Simulation summary

Ga1 In1 Te2, 2D sheet, bilayer, 180° twist, Te on top of Te by r2SCAN+D4 => binding energy per unit area between the two layers 0.116 J/m^2